Calculated properties

At the DFT-LDA level, the strontium nickel germanide Sr2NiGe [R3m, No. 160] shows a volume per atom of 29.3 A^3/atom.